Compound & Space group & Case & Functional & Remark & Result \\
\hline
diamond-cubic Ge & - & silicon-nitrogen pair (Si_Ge–N_Ge), in its lowest form at each charge & HSE06 & - & change in charged-state formation energy at E_F = VBM, q = +1, hydrostatic ΔV/V = -1.5% -205 meV \\
diamond cubic Si & Fd3̄m, cubic & fluorine-selenium pair (Fᵢ–Se_Si), in its lowest form at each charge & HSE06 & - & change in charged-state formation energy at E_F = VBM, q = +1, hydrostatic ΔV/V = -1.5% 155 meV; change in charged-state formation energy at E_F = VBM, q = +1, hydrostatic ΔV/V = +1.5% -152 meV; ΔE_form (-1% strain, uniaxial stress ∥ [110], q = +1, E_F at VBM, most stable orientation) 70 meV \\
B4 ZnO & - & gallium-silver pair (Ga_Zn–Ag_Zn), in its lowest form at each charge & HSE06 & not checked against measurements & change in charged-state formation energy at E_F = VBM, q = +1, hydrostatic ΔV/V = -1.5% 98 meV; change in charged-state formation energy at E_F = VBM, q = +1, hydrostatic ΔV/V = +1.5% -96 meV; formation energy at +2% (001) biaxial strain relative to the unstrained crystal, charge state +1, Fermi level at the valence band maximum -283 meV; ΔE_form (-1% strain, uniaxial stress ∥ [100], q = +1, E_F at VBM, most stable orientation) 39 meV; ΔE_form (+1% strain, uniaxial stress ∥ [100], q = +1, E_F at VBM, most stable orientation) -48 meV \\
hafnon (HfSiO₄) & - & nitrogen-boron pair (N_O–B_Si), in its lowest form at each charge & HSE06 & the pair may not be bound; not checked against measurements & change in charged-state formation energy at E_F = VBM, q = -2, hydrostatic ΔV/V = -1.5% -48 meV; change in charged-state formation energy at E_F = VBM, q = -2, hydrostatic ΔV/V = +1.5% 31 meV; formation energy at -2% (001) biaxial strain relative to the unstrained crystal, charge state -2, Fermi level at the valence band maximum -112 meV; formation energy at +2% (001) biaxial strain relative to the unstrained crystal, charge state -2, Fermi level at the valence band maximum -4 meV; ΔE_form (-1% strain, uniaxial stress ∥ [100], q = -2, E_F at VBM, most stable orientation) -24 meV; ΔE_form (+1% strain, uniaxial stress ∥ [100], q = -2, E_F at VBM, most stable orientation) 2 meV \\
Si₂N₂O & Cmc2₁, orthorhombic & boron-aluminum pair (B_Si–Al_Si), in its lowest form at each charge & HSE06 & the supercell may bias an open shell's anisotropy; not checked against measurements & change in charged-state formation energy at E_F = VBM, q = +1, hydrostatic ΔV/V = -1.5% -68 meV; change in charged-state formation energy at E_F = VBM, q = +1, hydrostatic ΔV/V = +1.5% 56 meV; formation energy at -2% (001) biaxial strain relative to the unstrained crystal, charge state +1, Fermi level at the valence band maximum -288 meV; strain-induced shift in formation energy for charge state q = +1 with E_F at the valence band maximum, uniaxial stress along [100], ε = -1% -54 meV; strain-induced shift in formation energy for charge state q = +1 with E_F at the valence band maximum, uniaxial stress along [100], ε = +1% 40 meV \\
zinc-blende AlAs & - & titanium replacing aluminum (Ti_Al), in its lowest form at each charge & HSE06 & not checked against measurements & change in charged-state formation energy at E_F = VBM, q = +1, hydrostatic ΔV/V = -1.5% 25 meV; change in charged-state formation energy at E_F = VBM, q = +1, hydrostatic ΔV/V = +1.5% -22 meV; change in defect formation energy at -2% biaxial strain in the (001) plane, most favorable orientation, charge state +1, Fermi level at the VBM 91 meV; change in defect formation energy at +2% biaxial strain in the (001) plane, most favorable orientation, charge state +1, Fermi level at the VBM 83 meV; ΔE_form (-1% strain, uniaxial stress ∥ [110], q = +1, E_F at VBM, most stable orientation) 67 meV; ΔE_form (+1% strain, uniaxial stress ∥ [110], q = +1, E_F at VBM, most stable orientation) 21 meV \\
4H-SiC & P63mc & Sc on Si's site next to vanadium (V, which isn't a vacancy) on Si's site, in its lowest form at each charge & HSE06 & not checked against measurements & ΔE^f (q = 0, hydrostatic, ΔV/V_0 = -1.5%) 248 meV; ΔE^f (q = 0, hydrostatic, ΔV/V_0 = +1.5%) -243 meV; change in defect formation energy at -2% biaxial strain in the (001) plane for charge state 0 712 meV; change in defect formation energy at +2% biaxial strain in the (001) plane for charge state 0 -756 meV; E_form(ε = -1%) − E_form(ε = 0), uniaxial σ ∥ [100], q = 0, lowest-energy orientation 127 meV; E_form(ε = +1%) − E_form(ε = 0), uniaxial σ ∥ [100], q = 0, lowest-energy orientation -159 meV \\
wurtzite BeO & P63mc & vacancy of Be next to a vacancy of Be, in its lowest form at each charge & HSE06 & not checked against measurements & ΔE^f (q = 0, hydrostatic, ΔV/V_0 = -1.5%) 97 meV; ΔE^f (q = 0, hydrostatic, ΔV/V_0 = +1.5%) -116 meV; change in defect formation energy at -2% biaxial strain in the (001) plane for charge state 0 102 meV; change in defect formation energy at +2% biaxial strain in the (001) plane for charge state 0 -290 meV; E_form(ε = -1%) − E_form(ε = 0), uniaxial σ ∥ [100], q = 0, lowest-energy orientation -35 meV; E_form(ε = +1%) − E_form(ε = 0), uniaxial σ ∥ [100], q = 0, lowest-energy orientation -83 meV \\
β-Ga₂O₃ & - & hydrogen-iron pair (Hᵢ–Fe_Ga), in its lowest form at each charge & HSE06 & the pair may not be bound; the supercell may bias an open shell's anisotropy; not checked against measurements & change in charged-state formation energy at E_F = VBM, q = +2, hydrostatic ΔV/V = -1.5% 42 meV; change in charged-state formation energy at E_F = VBM, q = +2, hydrostatic ΔV/V = +1.5% -47 meV; formation energy at -2% (001) biaxial strain relative to the unstrained crystal, charge state +2, Fermi level at the valence band maximum 7 meV; formation energy at +2% (001) biaxial strain relative to the unstrained crystal, charge state +2, Fermi level at the valence band maximum 125 meV; strain-induced shift in formation energy for charge state q = +2 with E_F at the valence band maximum, uniaxial stress along [100], ε = -1% 33 meV; strain-induced shift in formation energy for charge state q = +2 with E_F at the valence band maximum, uniaxial stress along [100], ε = +1% -35 meV \\
corundum (Al₂O₃) & - & vacancy-hafnium pair (Va_Al–Hf_Al), in its lowest form at each charge & HSE06 & the supercell may bias an open shell's anisotropy; not checked against measurements & ΔE^f (q = 0, hydrostatic, ΔV/V_0 = -1.5%) 312 meV; ΔE^f (q = 0, hydrostatic, ΔV/V_0 = +1.5%) -317 meV; change in defect formation energy at -2% biaxial strain in the (001) plane for charge state 0 347 meV; change in defect formation energy at +2% biaxial strain in the (001) plane for charge state 0 -526 meV; E_form(ε = -1%) − E_form(ε = 0), uniaxial σ ∥ [100], q = 0, lowest-energy orientation 20 meV; E_form(ε = +1%) − E_form(ε = 0), uniaxial σ ∥ [100], q = 0, lowest-energy orientation -120 meV \\
wurtzite GaN & - & zinc-germanium pair (Zn_Ga–Ge_Ga), in its lowest form at each charge & HSE06 & not checked against measurements & ΔE^f (q = 0, hydrostatic, ΔV/V_0 = -1.5%) 8 meV; ΔE^f (q = 0, hydrostatic, ΔV/V_0 = +1.5%) -8 meV; change in defect formation energy at -2% biaxial strain in the (001) plane for charge state 0 13 meV; change in defect formation energy at +2% biaxial strain in the (001) plane for charge state 0 -28 meV; E_form(ε = -1%) − E_form(ε = 0), uniaxial σ ∥ [100], q = 0, lowest-energy orientation 1 meV; E_form(ε = +1%) − E_form(ε = 0), uniaxial σ ∥ [100], q = 0, lowest-energy orientation -8 meV \\
zinc-blende GaAs & F4̄3m, cubic & zinc-sulfur pair (Zn_Ga–S_As), in its lowest form at each charge & HSE06 & - & ΔE^f (q = 0, hydrostatic, ΔV/V_0 = -1.5%) -31 meV; ΔE^f (q = 0, hydrostatic, ΔV/V_0 = +1.5%) 28 meV; formation energy shift for q = 0 under -2% in-plane biaxial strain on (001), energetically preferred orientation -57 meV; formation energy shift for q = 0 under +2% in-plane biaxial strain on (001), energetically preferred orientation 36 meV; E_form(ε = -1%) − E_form(ε = 0), uniaxial σ ∥ [110], q = 0, lowest-energy orientation -13 meV; E_form(ε = +1%) − E_form(ε = 0), uniaxial σ ∥ [110], q = 0, lowest-energy orientation 10 meV \\
monoclinic HfO₂ & P2₁/c, monoclinic & niobium-aluminum pair (Nb_Hf–Al_Hf), in its lowest form at each charge & HSE06 & not checked against measurements & ΔE^f (q = 0, hydrostatic, ΔV/V_0 = -1.5%) -160 meV; ΔE^f (q = 0, hydrostatic, ΔV/V_0 = +1.5%) 161 meV; change in defect formation energy at -2% biaxial strain in the (001) plane for charge state 0 -571 meV; change in defect formation energy at +2% biaxial strain in the (001) plane for charge state 0 422 meV; ΔE_f (q = 0) at -1% strain under uniaxial stress along [100] -60 meV; ΔE_f (q = 0) at +1% strain under uniaxial stress along [100] 64 meV \\
wurtzite AlN & - & yttrium-magnesium pair (Y_Al–Mg_Al), in its lowest form at each charge & HSE06 & not checked against measurements & change in charged-state formation energy at E_F = VBM, q = +1, hydrostatic ΔV/V = -1.5% 334 meV; change in charged-state formation energy at E_F = VBM, q = +1, hydrostatic ΔV/V = +1.5% -329 meV; formation energy at -2% (001) biaxial strain relative to the unstrained crystal, charge state +1, Fermi level at the valence band maximum 637 meV; ΔE_form (-1% strain, uniaxial stress ∥ [100], q = +1, E_F at VBM, most stable orientation) 85 meV; ΔE_form (+1% strain, uniaxial stress ∥ [100], q = +1, E_F at VBM, most stable orientation) -142 meV \\
zinc-blende CdTe & F-43m & W on Cd's site, in its lowest form at each charge & HSE06 & not checked against measurements & ΔE^f (q = 0, hydrostatic, ΔV/V_0 = -1.5%) -25 meV; ΔE^f (q = 0, hydrostatic, ΔV/V_0 = +1.5%) 24 meV; formation energy shift for q = 0 under -2% in-plane biaxial strain on (001), energetically preferred orientation -86 meV; formation energy shift for q = 0 under +2% in-plane biaxial strain on (001), energetically preferred orientation -90 meV; E_form(ε = -1%) − E_form(ε = 0), uniaxial σ ∥ [110], q = 0, lowest-energy orientation -22 meV; E_form(ε = +1%) − E_form(ε = 0), uniaxial σ ∥ [110], q = 0, lowest-energy orientation -22 meV \\
cubic GaP & - & silicon-silicon pair (Si_Ga–Si_Ga), in its lowest form at each charge & HSE06 & the pair may not be bound; not checked against measurements & change in charged-state formation energy at E_F = VBM, q = +2, hydrostatic ΔV/V = -1.5% -47 meV; change in charged-state formation energy at E_F = VBM, q = +2, hydrostatic ΔV/V = +1.5% 45 meV; change in defect formation energy at -2% biaxial strain in the (001) plane, most favorable orientation, charge state +2, Fermi level at the VBM 80 meV; change in defect formation energy at +2% biaxial strain in the (001) plane, most favorable orientation, charge state +2, Fermi level at the VBM 336 meV; ΔE_form (-1% strain, uniaxial stress ∥ [110], q = +2, E_F at VBM, most stable orientation) 99 meV; ΔE_form (+1% strain, uniaxial stress ∥ [110], q = +2, E_F at VBM, most stable orientation) 83 meV \\
bixbyite In₂O₃ & - & zinc-magnesium pair (Zn_In–Mg_In), in its lowest form at each charge & HSE06 & the pair may not be bound; not checked against measurements & change in charged-state formation energy at E_F = VBM, q = -2, hydrostatic ΔV/V = -1.5% -99 meV; change in charged-state formation energy at E_F = VBM, q = -2, hydrostatic ΔV/V = +1.5% 83 meV; change in defect formation energy at -2% biaxial strain in the (001) plane, most favorable orientation, charge state -2, Fermi level at the VBM -223 meV; change in defect formation energy at +2% biaxial strain in the (001) plane, most favorable orientation, charge state -2, Fermi level at the VBM 28 meV; ΔE_form (-1% strain, uniaxial stress ∥ [110], q = -2, E_F at VBM, most stable orientation) -42 meV; ΔE_form (+1% strain, uniaxial stress ∥ [110], q = -2, E_F at VBM, most stable orientation) 6 meV \\
cubic diamond (C) & - & sulfur-aluminum pair (S_C–Al_C), in its lowest form at each charge & HSE06 & - & change in charged-state formation energy at E_F = VBM, q = +1, hydrostatic ΔV/V = -1.5% 731 meV; change in charged-state formation energy at E_F = VBM, q = +1, hydrostatic ΔV/V = +1.5% -718 meV; change in defect formation energy at -2% biaxial strain in the (001) plane, most favorable orientation, charge state +1, Fermi level at the VBM 1853 meV; change in defect formation energy at +2% biaxial strain in the (001) plane, most favorable orientation, charge state +1, Fermi level at the VBM -1438 meV; ΔE_form (-1% strain, uniaxial stress ∥ [110], q = +1, E_F at VBM, most stable orientation) 399 meV; ΔE_form (+1% strain, uniaxial stress ∥ [110], q = +1, E_F at VBM, most stable orientation) -429 meV \\
cubic Sc2O3 & Ia-3 & N on O's site next to interstitial H, in its lowest form at each charge & HSE06 & not checked against measurements & ΔE^f (q = 0, hydrostatic, ΔV/V_0 = -1.5%) 56 meV; ΔE^f (q = 0, hydrostatic, ΔV/V_0 = +1.5%) -55 meV; formation energy shift for q = 0 under -2% in-plane biaxial strain on (001), energetically preferred orientation 45 meV; formation energy shift for q = 0 under +2% in-plane biaxial strain on (001), energetically preferred orientation -107 meV; E_form(ε = -1%) − E_form(ε = 0), uniaxial σ ∥ [110], q = 0, lowest-energy orientation -2 meV; E_form(ε = +1%) − E_form(ε = 0), uniaxial σ ∥ [110], q = 0, lowest-energy orientation -39 meV \\
alpha-quartz GeO2 & P3121 & Hf on Ge's site next to a vacancy of Ge, in its lowest form at each charge & HSE06 & the supercell may bias an open shell's anisotropy; depends on the cell's size; not checked against measurements & change in charged-state formation energy at E_F = VBM, q = -1, hydrostatic ΔV/V = -1.5% 6 meV; change in charged-state formation energy at E_F = VBM, q = -1, hydrostatic ΔV/V = +1.5% -9 meV; formation energy at -2% (001) biaxial strain relative to the unstrained crystal, charge state -1, Fermi level at the valence band maximum 75 meV; formation energy at +2% (001) biaxial strain relative to the unstrained crystal, charge state -1, Fermi level at the valence band maximum -87 meV; ΔE_form (-1% strain, uniaxial stress ∥ [100], q = -1, E_F at VBM, most stable orientation) -83 meV; ΔE_form (+1% strain, uniaxial stress ∥ [100], q = -1, E_F at VBM, most stable orientation) -121 meV \\
HfZrO₄ & Pc, monoclinic & tantalum-aluminum pair (Ta_Hf–Al_Zr), an ordered alloy, in its lowest form at each charge & HSE06 & not checked against measurements & ΔE^f (q = 0, hydrostatic, ΔV/V_0 = -1.5%) -136 meV; ΔE^f (q = 0, hydrostatic, ΔV/V_0 = +1.5%) 110 meV; change in defect formation energy at -2% biaxial strain in the (001) plane for charge state 0 -312 meV; change in defect formation energy at +2% biaxial strain in the (001) plane for charge state 0 95 meV; ΔE_f (q = 0) at -1% strain under uniaxial stress along [100] 9 meV; ΔE_f (q = 0) at +1% strain under uniaxial stress along [100] -31 meV \\
cubic Y2O3 & Ia-3 & Ge on Y's site next to Si on Y's site, in its lowest form at each charge & HSE06 & not checked against measurements & change in charged-state formation energy at E_F = VBM, q = -2, hydrostatic ΔV/V = -1.5% 57 meV; change in charged-state formation energy at E_F = VBM, q = -2, hydrostatic ΔV/V = +1.5% -76 meV; change in defect formation energy at -2% biaxial strain in the (001) plane, most favorable orientation, charge state -2, Fermi level at the VBM -30 meV; change in defect formation energy at +2% biaxial strain in the (001) plane, most favorable orientation, charge state -2, Fermi level at the VBM -305 meV; ΔE_form (-1% strain, uniaxial stress ∥ [110], q = -2, E_F at VBM, most stable orientation) -72 meV; ΔE_form (+1% strain, uniaxial stress ∥ [110], q = -2, E_F at VBM, most stable orientation) -125 meV \\
α-quartz SiO₂ & - & sodium-boron pair (Naᵢ–B_Si), in its lowest form at each charge & HSE06 & the supercell may bias an open shell's anisotropy; not checked against measurements & change in charged-state formation energy at E_F = VBM, q = +1, hydrostatic ΔV/V = -1.5% 20 meV; change in charged-state formation energy at E_F = VBM, q = +1, hydrostatic ΔV/V = +1.5% -12 meV; formation energy at -2% (001) biaxial strain relative to the unstrained crystal, charge state +1, Fermi level at the valence band maximum 106 meV; formation energy at +2% (001) biaxial strain relative to the unstrained crystal, charge state +1, Fermi level at the valence band maximum -63 meV; ΔE_form (-1% strain, uniaxial stress ∥ [100], q = +1, E_F at VBM, most stable orientation) -28 meV; ΔE_form (+1% strain, uniaxial stress ∥ [100], q = +1, E_F at VBM, most stable orientation) -67 meV \\
sphalerite ZnSe & - & nitrogen-lithium pair (N_Se–Li_Zn), in its lowest form at each charge & HSE06 & the pair may not be bound; not checked against measurements & change in charged-state formation energy at E_F = VBM, q = -2, hydrostatic ΔV/V = -1.5% -161 meV; change in charged-state formation energy at E_F = VBM, q = -2, hydrostatic ΔV/V = +1.5% 146 meV; change in defect formation energy at -2% biaxial strain in the (001) plane, most favorable orientation, charge state -2, Fermi level at the VBM -309 meV; change in defect formation energy at +2% biaxial strain in the (001) plane, most favorable orientation, charge state -2, Fermi level at the VBM -39 meV; ΔE_form (-1% strain, uniaxial stress ∥ [110], q = -2, E_F at VBM, most stable orientation) -140 meV; ΔE_form (+1% strain, uniaxial stress ∥ [110], q = -2, E_F at VBM, most stable orientation) -15 meV \\